Crystal & Case & Functional & Remark & Result \\
\hline
Si(001) 2x1 (rest of the surface covered with Cl) & reaction CH3* + H* → CH4(g) (recombinative desorption) at the two atoms of one dimer (Ge-CH3 and Ge-H), computational cell spanning 2.36 nm^2 & transition-state theory on r²SCAN+rVV10 & this method missed its lab check on barriers & log₁₀(k/s⁻¹) for barrier crossing at 400 °C -3.7; log₁₀(k/s⁻¹) for barrier crossing at 600 °C 0.3; log₁₀(k/s⁻¹) for barrier crossing at 800 °C 2.8; log₁₀(k/s⁻¹) for barrier crossing at 1000 °C 4.6 \\
otherwise H-covered Si(110) & reaction Si2H6(g) → SiH3* + SiH3* (dissociative adsorption) at two bonded surface atoms (bare Si and bare Si), 1.25 nm² cell & transition-state theory on HSE06-D3(BJ)//r²SCAN+rVV10 with a CCSD(T) cluster correction & r2SCAN+rVV10 missed its lab check on barriers & log10 of the surface reaction rate constant in s⁻¹, starting from the adsorbed state, at 800 °C 9.9; log10 of the surface reaction rate constant in s⁻¹, starting from the adsorbed state, at 1000 °C 10.3 \\